Simulation summary

## gas-phase dissociative electron attachment e⁻ + InMe2(nPr) → InMe(nPr)⁻ + CH3
PBE0-D3(BJ)//ωB97X-D3(BJ) results
remark: not checked against measurements
thermochemical threshold energy at 0 K: 1.44 eV

## Nb [Im-3m], Li on Nb's site at the top of the slip by 1/2[1-11] on (110)
r2SCAN results
remark: not checked against measurements
segregation energy (on the site nearest the fault plane, negative if bound): -0.185 eV
change in the fault energy per 1% of sites (estimated for a dilute random solution): -6.5 mJ/m²

## IGZO [P2/m], complex of an interstitial H atom and a Zn vacancy, ordered cation arrangement, most stable geometry at each charge q
HSE06 results
remark: not checked against measurements
lowest principal value of the elastic dipole (positive if it expands the crystal) (charge -1, Fermi level at the valence band top): -7.2 eV
middle principal value of the elastic dipole (positive if it expands the crystal) (charge -1, Fermi level at the valence band top): 0.8 eV
highest principal value of the elastic dipole (positive if it expands the crystal) (charge -1, Fermi level at the valence band top): 1.8 eV

## beta-yttrium trialuminide [R$\bar{3}$m], cell and coordinates from the r²SCAN meta-GGA
LAK results
ballistic conductance per area (across the (0001) plane): 0.402 ×10¹⁵ S/m²
ballistic conductance per area (across the (10-10) plane): 0.372 ×10¹⁵ S/m²
ballistic conductance per area (across the (11-20) plane): 0.378 ×10¹⁵ S/m²
ballistic conductance per area (across the (10-11) plane): 0.380 ×10¹⁵ S/m²